According to rev-vdW-DF2, an interstitial F atom beneath the NiAl(100) surface with Al termination (F coverage of 1.5 atoms/nm², most favorable site at most 2.15 Å beneath the surface) (remark: this method missed its lab check on pure metals) has a relative energy (on-surface fluorine taken as zero) of 3.89 eV. According to RPBE on rescaled rev-vdW-DF2 geometries, an interstitial F atom beneath the PtSi(011) surface with Si termination (b < a < c, F adlayer at 5.1 nm⁻² (4/cell), most weakly held adatom, most stable subsurface site (≤ 2.37 Å), coadsorbed atoms left on the surface) (remark: the same calculation in rev-vdW-DF2 missed its lab check on pure metals) has a relative energy (on-surface fluorine taken as zero) of 3.41 eV. At the BEEF-vdW on rescaled rev-vdW-DF2 geometries level, interstitial F in the subsurface of Ni/Si-terminated NiSi(010) (b < a < c, F adlayer at 10.4 nm⁻² (6/cell), most weakly held adatom, most stable subsurface site (≤ 2.15 Å), coadsorbed atoms left on the surface) (remark: the same calculation in rev-vdW-DF2 missed its lab check on pure metals; a whole plane shifted sideways, so it may depend on the slab's size; metastable, as a structure with a displaced host atom lies lower; reference state: metastable, as a structure with a displaced host atom lies lower) shows a relative energy (on-surface fluorine taken as zero) of 3.41 eV. According to r²SCAN+rVV10 on rescaled rev-vdW-DF2 geometries, F at a subsurface interstitial site of Mo(100) (least tightly bound of 8 adsorbed F per cell (10.1 per nm²), incorporated at its most favorable site up to 2.15 Å into the slab, with the others kept on the surface) (remark: the same calculation in rev-vdW-DF2 missed its lab check on pure metals) has a relative energy (on-surface fluorine taken as zero) of 4.41 eV.